Calculated properties

Crystal	Symmetry	Case	Method	Remark	Result
AlZn2Nb	#123	-	PBEsol+DMFT	-	theoretical band gap 0.0 eV
Hg4Se3Te	#156	lattice parameters set to Cd4Se3Te values	revPBE0	doubtful: the run may have ended in a false, metastable or unconverged electronic or spin state	theoretical E_g^dir 0.586 eV
Tl3AsSe3	#160	at 1.5 GPa	HSE03	without LO-TO splitting	highest-frequency Γ mode without LO–TO splitting 249 1/cm
In2AlLaO6	#148	-	QSGW	-	theoretical band gap 5.4 eV
Hg2Pb3Se3Te2	#8	lattice parameters set to Cd3Hg2Se3Te2 values	HISS+SOC	-	theoretical band gap 0.9 eV
CGe2Si5	I-42m	-	GGA-PBEsol	-	heat of formation 0.1 eV atom⁻¹
B5N4As	#82	-	HSE12s	-	theoretical E_g^dir 4.666 eV
Pt2TaMg	#123	-	r²SCAN	-	volume per atom 16 A^3/atom
PtSe2	#227	-	r²SCAN	without LO-TO splitting	highest-frequency Γ mode without LO–TO splitting 225 1/cm
AlGa4Sb5	#44	-	GGA-PBEsol	doubtful: the gap is so narrow that the bands may be inverted	CBM effective mass 0.02 mₑ
ZnCu2I3Cl	#8	-	DD-r²SCANH+SOC	-	theoretical band gap 3.3 eV
TiAg2K2Se4	#21	-	GGA-PBEsol	without LO-TO splitting	highest-frequency Γ mode without LO–TO splitting 324 1/cm
Co2N	#58	-	HSEsol	-	theoretical band gap 0.0 eV
Cd2GeSiAs4	#82	at 1.5 GPa	SG4	-	lowest optical-branch frequency at the BZ center (negative for an imaginary mode) 33.59 1/cm
TiRuCoGa	F-43m	at 4 GPa	HISS	doubtful	theoretical E_g^dir 0.761 eV
Zn2BaSb	#99	-	r²SCAN	-	volume per atom 29 A^3/atom